Computed values

Calculations on a copper substitutional on palladium (Cu<sub>Pd</sub>) in yttrium palladium zinc germanide YPdZnGe<sub>2</sub> (space group I-4m2, no. 119) (1 in 5) with DFT-PBEsol yield an energy of substitution of 1.06 eV. With hybrid DFT (HSE06), we obtain for a nickel substitutional on cobalt (Ni<sub>Co</sub>) in intermetallic CoAuSn<sub>6</sub> (space group R-3, no. 148) (1 in 4) an energy of substitution of -1.18 eV.